Simulation summary

GeTi2O6 in C222, no. 21 was studied in PBE (remark: doubtful), where its hole mass (harmonic mean over directions) equals 2.323 m_e.